DFT results

Calculations on CoZrSc₄ (C2/m, no. 12) with DFT (r2SCAN) yield a Sc–Co nearest-neighbor distance of 2.64 Å and a Sc–Zr nearest-neighbor distance of 3.09 Å. Calculations on HfZr3 (P63/mmc) with DFT (r2SCAN) yield an intraband plasma frequency of 3.88 eV, a √⟨v_F²⟩ of 4.47 ×10⁵ m/s, a ρλ of 15.5 ×10⁻¹⁶ Ω m², a ħω_p,min of 3.82 eV, a largest principal value of ωp of 4.00 eV and a product of resistivity and electron mean free path along the most favourable axis of 13.2 ×10⁻¹⁶ Ω m².